crystal  space group  functional  result
Bi$_{2}$ZnSr  I4/mmm  r2SCAN+rVV10  average imaginary part of the interband relative permittivity (800–2500 nm) 8.4
Ti3InO  Cmcm  DFT-r2SCAN  B$_{0}$ 141 GPa